First-principles data

When hafnium nitride (P63/mmc) is calculated with PBEsol, the density of states within about 0.2 eV of the Fermi energy is 0.238 states/eV per atom and the Fermi velocity averaged over the Fermi surface is 7.359 10⁵ m/s.
We ran PBE on a (001)-oriented B20 nickel monosilicide surface (P213) (9.0 Å thick film) and found that its density of states within about 0.2 eV of the Fermi energy is 0.358 states/eV per atom.
When a (100)-oriented Ni2GeSi surface (Pmn21) (10.2 Å thick film) is calculated with vdW-DF-cx, the density of states within about 0.2 eV of the Fermi energy is 0.393 states/eV per atom.
We ran r2SCAN on a (100)-oriented CrB-type calcium monosilicide surface (11.2 Å thick film) and found that its density of states within about 0.2 eV of the Fermi energy is 0.423 states/eV per atom.
We ran PBEsol on the (110) face of Cu2InAl3 intermetallic (Fmm2) (4.3 Å thick film) (remark: doubtful) and found that its density of states within about 0.2 eV of the Fermi energy is 0.599 states/eV per atom.
When the (11-20) surface of Ti2CN (R-3m) (7.5 Å film) is calculated with PBE, the density of states within about 0.2 eV of the Fermi energy is 0.364 states/eV per atom.
When a (110)-oriented body-centered cubic tantalum surface (7.0 Å thick film) is calculated with PBEsol, the density of states within about 0.2 eV of the Fermi energy is 1.361 states/eV per atom.
When a (100)-oriented FeB-type titanium monosilicide surface (Pnma) (16.3 Å thick film) is calculated with PBEsol, the density of states within about 0.2 eV of the Fermi energy is 0.525 states/eV per atom.
We ran PBE+D3(BJ) on copper(II) selenide (P4/nmm) and found that its density of states within about 0.2 eV of the Fermi energy is 0.674 states/eV per atom and its Fermi velocity averaged over the Fermi surface is 4.765 10⁵ m/s.
When the (110) surface of B2 CoGa (Pm-3m) (8.2 Å film) is calculated with r2SCAN+rVV10, the density of states within about 0.2 eV of the Fermi energy is 0.690 states/eV per atom.
We ran PBE on the (010) surface of WMoC2S2 (Cm) (5.6 Å film) and found that its density of states within about 0.2 eV of the Fermi energy is 0.473 states/eV per atom.
We ran PBEsol on the (001) face of Zr2TiC3 (zirconium titanium carbide) (Immm) (19.5 Å thick film) and found that its density of states within about 0.2 eV of the Fermi energy is 0.264 states/eV per atom.